DFT results

Task: estimate the HSE result for Co on Ga's site in wurtzite GaN (space group P63mc) (charge -1, spin 3/2, about C3v symmetry, nucleus: Ga with 4 N at 1.95 to 1.97 Å, 5.17 Å from the atom with the most spin) (remark: the isotropic part lacks core polarization).
Answer: ⁶⁹Ga principal hyperfine coupling constant (smallest in magnitude) -0.60 MHz, intermediate-magnitude principal value of the ⁶⁹Ga hyperfine tensor -1.03 MHz and principal value of A(⁶⁹Ga) with the greatest magnitude -1.03 MHz